Computed values

Crystal & Case & Method & Remark & E$_a$ relative to separately adsorbed reactants [eV] \\
\hline
reaction Ni(EtCp)* + H* → Ni* + EtCpH* on Ni(111) & EtCpH: 1-ethylcyclopentadiene & rev-vdW-DF2 & this method missed its lab check; only an estimate, as no saddle converged & 1.37 \\
the reaction WCl6* + SiI3* → WCl5* + SiClI3* on Si-terminated tetragonal WSi2(112) & - & r²SCAN+rVV10//rev-vdW-DF2 & the same calculation in rev-vdW-DF2 missed its lab check; only an estimate, as no saddle converged; further bonds break past the saddle & 1.41 \\
reaction CCCHCHCC* + O* → CCCHCCC* + OH* on the Mo(321) surface & - & r²SCAN+rVV10//rev-vdW-DF2 & the same calculation in rev-vdW-DF2 missed its lab check; a much lower path may exist & 2.12 \\
reaction Ru(EtCp)(dmpd)* + H* → Ru(EtCp)* + Hdmpd* on Ru(10-15) & Hdmpd: 2,4-dimethyl-1,3-pentadiene, dmpd: 2,4-dimethylpentadienyl & RPBE//rev-vdW-DF2 & the barrier may be far too high, as the path may not begin at the reactant's lowest pose; only an estimate, as no saddle converged & 2.02 \\
the reaction Ir(CH2CHCH2)(CO)3* + O* → Ir(CO)3* + CH2CH(CH2)O* on Ir(211) & - & optB88-vdW//rev-vdW-DF2 & the same calculation in rev-vdW-DF2 missed its lab check; the barrier may be far too high, as the path may not begin at the reactant's lowest pose; only an estimate, as no saddle converged; further bonds break past the saddle & 1.36 \\
reaction Ti(N(CH3)2)* + H* → Ti* + HN(CH3)2* on Al-terminated γ-TiAl(110) & - & RPBE//rev-vdW-DF2 & the saddle is only one stage's, and another may be higher; DFT didn't follow the whole path & 1.15 \\
the reaction dmap* + NH3* → Hdmap* + NH2* on Cu(111) & Hdmap: 1-dimethylamino-2-propanol, dmap: 1-dimethylamino-2-propoxide & r²SCAN+rVV10//rev-vdW-DF2 & the same calculation in rev-vdW-DF2 missed its lab check & 1.03 \\
surface reaction HCl* + O* → OH* + Cl* on the Si-terminated NiSi$_2$(111) surface & - & rev-vdW-DF2 & this method missed its lab check; the path may rise further; only an estimate, as no saddle converged & 0.06 \\
Al(CH$_3$)$_2$Cl + CoCl$_2$ → Al(CH$_3$)$_2$Cl$_2$ + CoCl reaction with all species adsorbed on Al/Co-terminated CoAl(110) & - & r²SCAN+rVV10//rev-vdW-DF2 & the same calculation in rev-vdW-DF2 missed its lab check; the energy of spin polarization is rev-vdW-DF2's; close to its periodic image, so may depend on the cell's size; may be too high, as its change with spin is borrowed; only an estimate, as no saddle converged; the slab's lower magnetic state isn't used & 0.40 \\
reaction Mo(Cp)* + H* → Mo* + CpH* on Mo/Si-terminated tetragonal MoSi2(110) & - & r²SCAN+rVV10//rev-vdW-DF2 & the same calculation in rev-vdW-DF2 missed its lab check; the saddle has no imaginary mode on a rigid slab; the saddle is only one stage's, and another may be higher; DFT didn't follow the whole path & 2.44 \\
reaction Ti(N(CH3)2)3(Cp)* + H* → Ti(N(CH3)2)2(Cp)* + HN(CH3)2* on Si-terminated C54-TiSi2(111) & - & rev-vdW-DF2 & this method missed its lab check; the saddle is only one stage's, and another may be higher; DFT didn't follow the whole path & 0.86 \\
Cl transfer from ScCp2Cl* to Al(CH$_3$)$_3$* to form ScCp2* and Al(CH$_3$)$_3$Cl* on Al/Sc-terminated Al$_3$Sc(111) & - & RPBE//rev-vdW-DF2 & a lower path, on which other bonds change too, may exist; only an estimate, as no saddle converged; the top lies below the separated reactants or products & 0.71 \\
the reaction Ta(NH2)F3* + H* → Ta(NH2)F2* + HF* on N-terminated ε-TaN(10-11) & - & rev-vdW-DF2 & this method missed its lab check; freeing the products takes more than this barrier; a reactant or product has no intact minimum & 2.69 \\
elementary step Mo(NH)F$_3$* + H* → Mo(NH)F$_2$* + HF* on β-Mo$_2$N(001) with mixed Mo/N termination & - & rev-vdW-DF2 & this method missed its lab check & 2.35 \\
step TaBr$_5$* + H* → TaBr$_4$* + HBr* on TaSi$_2$(10-12) with Si termination & - & RPBE//rev-vdW-DF2 & the barrier may be far too high, as the path may not begin at the reactant's lowest pose & 1.29 \\
reaction Al(CH3)2Cl* + RuF5* → Al(CH3)2ClF* + RuF4* on the Al-terminated RuAl(100) surface & - & optB88-vdW//rev-vdW-DF2 & the same calculation in rev-vdW-DF2 missed its lab check & 0.46 \\
reaction Ni(CH2CHCH2)(Cp)* + H* → Ni(CH2CHCH2)* + CpH* on Ni/Si-terminated NiSi(111) & - & r²SCAN+rVV10//rev-vdW-DF2 & the same calculation in rev-vdW-DF2 missed its lab check; the path may rise further; the barrier may be far too high, as the path may not begin at the reactant's lowest pose; only an estimate, as no saddle converged & 1.81 \\
surface reaction MoO$_2$Cl$_2$(ads) + SiI$_3$(ads) → MoO$_2$Cl(ads) + SiClI$_3$(ads) on Si-terminated Mo$_3$Si(110) & - & optB88-vdW//rev-vdW-DF2 & the same calculation in rev-vdW-DF2 missed its lab check; close to its periodic image, so may depend on the cell's size; further bonds break past the saddle & 0.77 \\
reaction CH$_2$C(O)CHC(CH$_2$)O* + O* → CH$_2$C(O)CHC(CH)O* + OH* on the Rh(211) surface & - & rev-vdW-DF2 & this method missed its lab check & 1.42 \\
the reaction (CH3)3CN* + O* → CH3C(CH2)(CH3)N* + OH* on W(110) & - & RPBE//rev-vdW-DF2 & - & 1.80 \\
surface step NH$_3$* + F* → NH$_2$* + HF* on the Al/Rh-terminated (110) face of RhAl & - & RPBE//rev-vdW-DF2 & a lower minimum lies just before the saddle & 1.18 \\
reaction CoCp(CO)2* + O* → CoCp(CO)* + CO2* on Co(0001) & - & r²SCAN+rVV10//rev-vdW-DF2 & the same calculation in rev-vdW-DF2 missed its lab check; its magnetic state may differ from rev-vdW-DF2's; only an estimate, as no saddle converged; the top lies below the separated reactants or products & 0.81 \\
reaction Hf(N(CH3)2)2(NH2)* + H* → Hf(N(CH3)2)(NH2)* + HN(CH3)2* on Hf/N-terminated HfN(100) & - & RPBE//rev-vdW-DF2 & the program warned about an electronic state; a lower minimum lies just before the saddle; only an estimate, as no saddle converged & 1.04 \\
the reaction Al(C2H5)3Cl* + TaCl4* → Al(C2H5)2Cl* + Ta(C2H5)Cl4* on Al-terminated Al3Ta(110) & - & rev-vdW-DF2 & this method missed its lab check; the program warned about an electronic state; the surface itself rearranges & 1.60 \\